{"formula": "Ga2PSb", "sg": "P3m1", "case": "Mg replacing Ga (next to 3 P and 1 Sb), substitution level 1/18", "xc": "PBEsol", "electronic density of states near the Fermi level (within about 0.4 eV) [states/eV per atom]": 0.107}
{"formula": "NbWSn2S8", "sg": "Cm", "xc": "PET-OMAD-S (machine-learned potential)", "remark": "doubtful: it includes the strain energy of another functional's geometry", "formation enthalpy [eV per atom]": -0.45}
{"formula": "GeSn3", "sg": "P2/m", "xc": "r²SCAN+SOC", "electronic density of states near the Fermi level (within about 0.4 eV) [states/eV per atom]": 0.081}
{"formula": "InGaAs2", "sg": "P3m1", "xc": "r²SCAN", "formation enthalpy [eV per atom]": -0.38}
{"formula": "NbW3Se3S5", "sg": "Pm", "xc": "r²SCAN+D3(BJ)", "mean separation ⟨d⟩ between selenium and its 3 closest neighbors [Å]": 2.593, "mean separation ⟨d⟩ between sulfur and its 3 closest neighbors [Å]": 2.439}
{"formula": "KYF2I2", "sg": "R3m", "xc": "LDA", "mean atomic volume [Å³ per atom]": 25.2}
{"formula": "Co2PtNi3Si6", "sg": "Pm", "case": "neutral vacant Ni site (site 2 of 3), 24-atom simulation cell, with respect to the elemental phases", "xc": "PBEsol", "remark": "doubtful: it includes the strain energy of another functional's geometry", "ΔEf [eV]": 2.07}
{"formula": "zinc metavanadate (ZnV2O6)", "sg": "C2", "case": "neutral vacant Zn site, 36-atom simulation cell, with respect to the elemental phases", "xc": "LDA", "remark": "doubtful: it includes the strain energy of another functional's geometry", "ΔEf [eV]": 6.73}